1. Ba3SnBr2 (Immm): DFT (r2SCAN) electronic DOS in a window of about ±0.2 eV centered on the Fermi energy 0.149 states/eV per atom
2. Sc3Zn4Si2 (P-62m, #189): AM05 electronic DOS in a window of about ±0.2 eV centered on the Fermi energy 0.356 states/eV per atom
3. CoRhPt4 (Cmmm, #65): TM electronic DOS in a window of about ±0.2 eV centered on the Fermi energy 1.075 states/eV per atom, degree of spin polarisation around EF -9.46 %, largest atomic spin magnetic moment 2.093 μB
4. Ge7C3 (Cm, #8): DFT (r2SCAN) (remark: doubtful) electronic DOS in a window of about ±0.2 eV centered on the Fermi energy 0.076 states/eV per atom
5. MgSc2HfO (P4/mmm, #123): hybrid DFT (HSE06) electronic DOS in a window of about ±0.2 eV centered on the Fermi energy 0.472 states/eV per atom
6. YAg2Ga2 (I4/mmm, #139), at 5 GPa: hybrid DFT (HSE06) electronic DOS in a window of about ±0.2 eV centered on the Fermi energy 0.379 states/eV per atom
7. PbGeAs2 (Fdd2, #43): N12 (remark: doubtful: it relaxed to a cell whose proportions differ from the given one's by over 8%) electronic DOS in a window of about ±0.2 eV centered on the Fermi energy 0.125 states/eV per atom
8. HfTi4MoSi4 (P4/m, #83), -2.4% uniaxial strain along [110]: DFT (PBEsol) electronic DOS in a window of about ±0.2 eV centered on the Fermi energy 0.469 states/eV per atom, energy relative to the unstrained structure 8.049 meV/atom, longitudinal stress in uniaxial tension (+) or compression (−) -6.834 GPa
9. VW3 (Immm, #71): DFT (LDA) electronic DOS in a window of about ±0.2 eV centered on the Fermi energy 0.410 states/eV per atom, average vF 7.109 10⁵ m/s
10. VRh3 (Pm-3m), +0.8% biaxial strain in the (111) plane: TM electronic DOS in a window of about ±0.2 eV centered on the Fermi energy 0.585 states/eV per atom, average vF 4.796 10⁵ m/s, energy relative to the unstrained structure 2.980 meV/atom, mean in-plane stress σ∥ (positive = tensile) 4.656 GPa
11. inverse Heusler Mn2CoGe (F-43m), +2.4% uniaxial strain along [110]: DFT (PBEsol) (remark: doubtful) electronic DOS in a window of about ±0.2 eV centered on the Fermi energy 0.811 states/eV per atom, average vF 1.242 10⁵ m/s, degree of spin polarisation around EF 96.55 %, largest atomic spin magnetic moment 2.647 μB, energy relative to the unstrained structure 4.830 meV/atom, longitudinal stress in uniaxial tension (+) or compression (−) 6.049 GPa
12. CaLa2Se3 (P-3m1): DFT (r2SCAN) electronic DOS in a window of about ±0.2 eV centered on the Fermi energy 0.407 states/eV per atom